Simulation summary

compound, system, functional, remark, result
rutile TiO2 supercell (16 formula units) with 2 Al and 1 Mo substituting for Ti atoms, "lowest arrangement found, stress-free, space group Cm, the ideal rutile cell's axes a ≤ b", r2SCAN+rVV10, not checked against measurements, lattice constant a 4.572 Å; length of lattice vector b 4.572 Å; unit-cell edge length c 2.936 Å; unit-cell volume per formula unit (V/Z) 30.69 Å^3; maximum angular distortion of the unit cell from 90° 0.4 deg
"AlN:Mg,Zr (8.33 and 8.33 cat%, respectively), layered hexagonal structure with the layers fixed flat", "clamped to the wurtzite phase's (0001) plane at +1% biaxial strain, one quasi-random Al40Mg4Zr4N48 cell", r2SCAN+rVV10, not checked against measurements, a 3.206 Å; cell parameter c 4.436 Å